Computed values

| Compound | Case | Functional | Remark | Length of the newly formed Y–F bond in the product [angstrom] | Length of the newly formed O–H bond in the product [angstrom] |
|---|---|---|---|---|---|
| fluorinated bixbyite Y2O3(111), with 9.3 F per nm² | etch step *YF3 + *O + HF(g) + HF(g) → *YF3-F + *O-H + HF(g) (HF splitting its H-F bond over YF3 and O, with a second HF as the proton's relay), 1.94 nm² cell | r²SCAN+rVV10 | the surface has many forms, and lower ones may exist | 2.35 | 1.06 |